DFT results

Calculations on In2AsTe3 [Immm] with r2SCAN+rVV10 yield a shear modulus of 23 GPa and a Young's modulus of 61 GPa.
Calculations on a (210)-oriented surface of ordered Mg0.2Cd0.8S [I-4] with r2SCAN+rVV10 yield a surface energy of 0.62 J/m2.
With DFT-r2SCAN, we obtain for a (001)-oriented surface of Sr3Zn2Bi4 [C2/m] (remark: on (001), next to Bi and Sr) a barrier to splitting gaseous H2 in r2SCAN of 0.675 eV, a barrier to splitting adsorbed H2 in r2SCAN of 0.76 eV, a transition-state energy for splitting H2 in r2SCAN of 0.67 eV and an energy of H2's fragments side by side in r2SCAN of 0.48 eV.
Calculations on BiSbTeSe2 [R3m] with optB86b-vdW yield a barrier to sliding of 3.82 meV/Å².
Calculations on La7Cu16ZnO32 [P1] with DFT-HSE06 (remark: the magnetic order is undecided) yield a largest atomic moment of 0.71 μB, a magnetisation of 0.12 T and a lead of parallel spins over the best other order of 0.0 meV per magnetic atom.
Calculations on bcc Li with DFT-r2SCAN yield a net magnetic moment of 0.00 μB/atom.
With r2SCAN+rVV10, we obtain for La3AlBr3 [Pm-3m] a volume of 33.1 Å³/atom.
With DFT-r2SCAN, we obtain for the (001) surface of MgHg3S4 [I-42m] an ionization energy of 6.04 eV.
Calculations on Lu3SbO7 [Cmcm] with r2SCAN+rVV10 yield a bulk modulus of 186 GPa.
With DFT-r2SCAN, we obtain for Li4Cu3Mn3Sn2O16 [C2/m] (remark: the magnetic order is undecided) a largest atomic moment of 2.55 μB, a magnetisation of 0.32 T, a size of the spin polarisation at Fermi level of 100 % and a lead of parallel spins over the best other order of -23 meV per magnetic atom.
Calculations on the (010) surface of NbAl [Cmmm] with DFT-r2SCAN yield an adsorption energy of H by r2SCAN of -0.248 eV.
With r2SCAN+U, scaled to measurement, we obtain for Ca6SnO8 [Fm-3m] an energy of Mn²⁺'s emission from r2SCAN+U of 2.05 eV.
Calculations on Sr2FeIrO6 [P-1] with DFT-r2SCAN yield a largest atomic moment of 3.80 μB, a magnetisation of 0.67 T, a size of the spin polarisation at Fermi level of 100 % and a lead of parallel spins over the best other order of 26 meV per magnetic atom.
Calculations on V5Mn4Os [P4/mmm] with DFT-PBEsol yield a mean surface energy of the equilibrium shape of 3.45 J/m², a flatness of the equilibrium shape of 1, an elongation of the equilibrium shape of 1.01, a sphericity of the equilibrium shape of 0.96 and a formation energy of a 5 nm particle of 0.036 eV per atom.
With DFT-r2SCAN, we obtain for NbMn3Pd12 [P4/mmm] a net magnetic moment of 0.00 μB/atom.
Calculations on As2O5 [P41212] with py-sc-fermi, on r2SCAN's energies with HSE06's band edges yield a Fermi level at 700 K, above the valence-band top of 1.78 eV and a log10 of the free holes per cm³ at 700 K of 8.2.
With DFT-r2SCAN, we obtain for K3BrCl2 [P-3m1] a depth of the self-trapped hole's level of 2.67 eV and a hole self-trapping energy of 0.901 eV.
Calculations on Mg4Hg11CrSe16 [I-42m] with r2SCAN+rVV10 yield a theoretical band gap of 0.00 eV.
With DFT-r2SCAN, we obtain for Sc6TeO12 [R-3] a volume of 11.4 Å³/atom.
Calculations on a (10-10)-oriented surface of MnCo5Ge3 [P63/mcm] with RPBE yield an adsorption energy of O by RPBE of 0.41 eV, an adsorption energy of CO by RPBE of -1.42 eV and an adsorption energy of O less that of CO by RPBE of 1.83 eV.
With DFT-r2SCAN, we obtain for Li2BaGeS4 [I-42m] a volume of 22.6 Å³/atom.
With r2SCAN+rVV10, we obtain for La3HgO [Imma] a net magnetic moment of 0.00 μB/atom.
With r2SCAN+rVV10, we obtain for Al3BN4 [Cm] a formation energy of -1.36 eV/atom.
Calculations on the (100) surface of LaPd3Pt2 [Cmmm] with DFT-r2SCAN yield a surface energy of 1.57 J/m2.